First-principles data

Ag1 Au4 Ca2 Ga3 (space group P-4m2, no. 115), neutral Ca vacancy, 30-atom supercell, referenced to the pure elements by HSE06 (remark: doubtful: it includes the strain energy of another functional's geometry) → formation energy 3.08 eV